## N substituting for O in a TiN(001)/monoclinic HfO2(010)/TiN(001) stack, in monoclinic HfO2, 7.0 Å from the outermost electrode layer at interface 1, site with 3 Hf nearest neighbours, areal density 9.4×10¹³ cm⁻²
LAK results
remark: one site in one model; includes a wider rearrangement of the stack; not checked against measurements
defect formation energy at the electrode Fermi level, referenced to N2 and O2 molecules: 2.24 eV